When the Bi(Sb) defect in Mg₃Pd₄Sb [R3̄m, #166] (1/4 substitution) is calculated with HSE06, the electronic DOS in a window of about ±0.4 eV centered on the Fermi energy is 0.226 states/eV per atom.
We ran PBEsol on an orthorhombic YInO₃(100) slab (8.7 Å thick film) and found that its CBM depth below vacuum is 3.98 eV.
When a two-dimensional (2D) nanosheet of Zr₂SSe₃ [Pmn2₁, #31] (number of layers: 1) is calculated with LDA, the CBM depth below vacuum is 5.45 eV.
We ran r²SCAN on a B₅As₃Sb₂(100) slab [C2, #5] (7.8 Å thick film) and found that its theoretical VBM–CBM gap is 0.38 eV.
When Rh substituting for Ga in zinc-blende GaN [F-43m] (1 in 16) is calculated with PBEsol, the net spin magnetization integrated over the cell is 2 μ_B and the highest spin moment of any atom is 0.913 μ_B.
When a neutral Y-on-Sr antisite in SrYGa [P4/nmm] (24-atom cell) is calculated with PBEsol, the electronic DOS in a window of about ±0.4 eV centered on the Fermi energy is 0.731 states/eV per atom.
We ran EAM (force field) on a MoCo₂Pt(100) slab [I4̄m2, #119] (3.7 Å thick film) and found that its surface energy per unit area is 2.33 J m-2.
We ran LDA on the Liᵢ× defect in GeSi₁₁ [C222, #21] (24-atom cell, Ge-rich growth conditions) (remark: doubtful: it includes the strain energy of another functional's geometry) and found that its formation enthalpy is 0.08 eV.
When SrFeN₂ [P2₁/c, #14] is calculated with PET-OMat-S (machine-learned potential), the lowest optical phonon frequency at Γ (imaginary shown as negative) is 73.31 cm-1.
We ran r²SCAN on a Fe₅Co₃Pd₂(110) slab [P4/mmm, #123] (7.7 Å thick film) and found that its electronic DOS in a window of about ±0.2 eV centered on the Fermi energy is 0.481 states/eV per atom and its highest spin moment of any atom is 3.423 μ_B.
When a HfCoNiGa(110) slab [F4̄3m, #216] (6.3 Å thick film) is calculated with r²SCAN, the magnetization M is 0.25 Bohr magnetons per atom.
When Nb₅Mo [P4/mmm, #123] is calculated with r²SCAN, the a is 3.259 Å, the c is 9.909 Å, the ρ_calc is 8.840 g/cc, the mean distance to the closest neighbouring atom is 2.814 Å and the minimum interatomic distance is 2.792 Å.
We ran r²SCAN on a neutral Ag-on-Sc antisite in Mg2Sc2Ag3Zn [P-4m2] (32-atom cell) and found that its mean radial displacement of the defect's first coordination shell (positive outward) is -0.018 Å and its maximum displacement of a host atom from its unrelaxed position is 0.045 Å.
We ran MACE-MPA-0 (machine-learned potential) on the Va(O)× defect (site 8 of 8) in MgZn₇O₈ [Cm, #8] (32-atom host supercell, chemical potentials taken from the elemental phases) and found that its formation enthalpy is 4.35 eV.
We ran PBEsol on W₂MoCo₃ [Pmm2, #25] and found that its lowest optical phonon frequency at Γ (imaginary shown as negative) is 65.85 cm-1.
We ran r2SCAN-L on Cd substituting for Al in AgAuAl2O4 [P-6m2] (1 in 8) (remark: doubtful) and found that its net spin magnetization integrated over the cell is 0.001 μ_B and its highest spin moment of any atom is 0.000 μ_B.
When a Ba₂Zn(110) slab [I4/mmm, #139] (11.5 Å thick film) is calculated with LDA, the electronic DOS in a window of about ±0.2 eV centered on the Fermi energy is 0.949 states/eV per atom.
We ran r²SCAN on a neutral V vacancy (site 5 of 5) in V12CuGe3 [Pmmm] (32-atom cell) and found that its electronic DOS in a window of about ±0.4 eV centered on the Fermi energy is 1.123 states/eV per atom.
When La₂GaAl₄Si [Amm2, #38] is calculated with r²SCAN, the theoretical VBM–CBM gap is 0.00 eV.
When a BaNiSi(001) slab [Cmce, #64] (7.5 Å thick film) is calculated with PBEsol, the surface energy per unit area is 1.24 J m-2.
We ran PET-OMat-S (machine-learned potential) on the Ru(Cu)× defect in RuNi₂Cu [P6̄m2, #187] (36-atom host supercell, chemical potentials taken from the elemental phases) and found that its formation enthalpy is 0.73 eV.
When the (10-10) surface of BaIrO3 [P63mc] (9.9 Å film) is calculated with MACE-MPA-0 (machine-learned potential), the surface energy per unit area is 0.54 J m-2.
We ran LDA on Sb substituting for Ru in RuB2 [Pmmn] (25% Sb) and found that its electronic DOS in a window of about ±0.4 eV centered on the Fermi energy is 0.347 states/eV per atom.
We ran r²SCAN on Sr3CaGe2S8 [C2] and found that its theoretical VBM–CBM gap is 2.58 eV.